Simulation summary

Ag3PSe4 [Pmn21]; r2SCAN; lattice constant a 7.953 angstrom; unit-cell edge length b 7.336 angstrom; lattice constant c 6.673 angstrom; density ρ 5.719 g/cm3; mean nearest-neighbor separation 2.373 angstrom; minimum distance from Ag to its nearest neighbors 2.601 angstrom